Formula, System, Method, Remark, Result
low-cristobalite SiO2(101) surface with 4.9 Cl per 100 Å², "etch step (*O)3SiCl + HF(g) → (*O)2SiClF + *OH (HF breaking the Si-O back bond), 1.63 nm² supercell", HSE06-D3(BJ)//r2SCAN+rVV10, -, "theoretical gap of the thin slab with its surface states (before the step) 7.76 eV; highest occupied level of the slab (before the step, relative to vacuum) -9.27 eV; lowest unoccupied level of the slab (before the step, relative to vacuum) -1.51 eV; theoretical gap of the thin slab with its surface states (at the transition state) 7.24 eV; theoretical gap of the thin slab with its surface states (with the products adsorbed) 7.62 eV"
Zn diffusion along the (21-31) twin boundary in hcp Ru, -, RPBE, the same calculation in r2SCAN missed its lab check, energy of the substitutional Zn above the most stable state of Zn there 0.00 eV; energy of the pair of substitutional Zn and a vacancy on Ru sites above the most stable state of Zn there 0.84 eV; energy of the Zn interstitial or interstitialcy above the most stable state of Zn there 1.19 eV
amorphous indium gallium oxide with an atomic In:Ga ratio of 1:2, "O atom (neighbours Ga at 1.83 Å (which has 4 O), Ga at 1.85 Å (4 O), In at 2.53 Å (6 O); 2.79 Å from the defect) at an O vacancy (charge +2; the missing O was bonded to 1 In and 3 Ga; nearest metals Ga at 1.8 Å, Ga at 2.3 Å, In at 2.8 Å, Ga at 3.2 Å and Ga at 3.5 Å)", LAK with a full core hole on r2SCAN geometries, such values missed their lab check; a learned potential made the glass, shift of the onset of the O K-edge absorption (relative to the same atom without the defect) -0.26 eV; shift of the centroid of the O K-edge absorption (relative to the same atom without the defect) -0.06 eV
amorphous indium zinc oxide with an atomic In:Zn ratio of 5:1, "In atom (bonded to 5 O; 3.31 Å from the defect) at an O vacancy holding two H (charge +2; as one H on metal and a hydroxyl; the missing O was bonded to 2 In and 1 Zn; nearest metals Zn at 1.8 Å, In at 2.2 Å, In at 2.5 Å, In at 3.4 Å and In at 3.4 Å)", r2SCAN, "not checked against measurements; a learned potential made the glass; without the cell's charged background, about 0.2 eV higher per unit of positive charge; with the core hole its sign may differ", initial-state In 1s binding-energy shift (relative to its element's mean in the defect-free film) 0.35 eV; initial-state In 1s binding-energy shift (relative to the same atom without the defect) 0.23 eV
monoclinic hafnia, "Nb_Hf–V_O, charge -2, spin 1/2, on the O site with 4 Hf at a mean 2.20 Å, about C1 symmetry, nucleus: Nb with 6 O at 2.08 to 2.36 Å, part of the defect and with the most spin", HSE06, "transition-metal guests' couplings missed their lab check; much of the isotropic part may be the PAW potential's error; the PAW potential put a test molecule's isotropic part far off; the orbital term is left out, and may be large", isotropic ⁹³Nb hyperfine coupling a -196 MHz
paratellurite (tellurium dioxide), Pt_Te, r2SCAN with HSE06 band edges, "spin-orbit coupling matters here, and is left out; less sure for a partly filled d or f shell; the host's gap may be too narrow", transition level above valence band (+1/0) 0.90 eV; transition level below conduction band (+1/0) 3.27 eV; transition level above valence band (0/-1) 1.42 eV; transition level below conduction band (0/-1) 2.75 eV; transition level above valence band (-1/-2) 1.81 eV; transition level below conduction band (-1/-2) 2.35 eV
Mg-doped Σ9 (114)[1-10] symmetric tilt grain boundary of fcc Cu, 1 solute atom per 1.08 nm², r2SCAN, this method missed its lab check, segregation energy from a substitutional site in bulk Cu (negative if bound) (most stable site) -0.50 eV
"hydroxylated hexagonal La2O3(0001), with 10.0 OH per nm²", "surface O atom (bonded to H and 2 La, and to Zr of the adsorbate; 0.2 Å above the adsorbate-free surface's top heavy atom) beside the adsorbed product of the step O-Zr(NEtMe)3* + H2O → O-Zr(NEtMe)2(OH)* + HNEtMe (earlier: Zr(NEtMe)4 binds at O-H and loses NEtMe as HNEtMe), coverage 0.83 per nm²", PBEsol ΔSCF on r2SCAN+rVV10 geometries, "its lab check passed, but had no case like this; one of several forms of this termination; the surface is metastable, as it has a lower form; the product may have lower forms; a little less sure, as it converged slowly", "core-level O 1s binding energy (from the vacuum level of the adsorbate-free surface, calibrated to one measured line) 534.90 eV"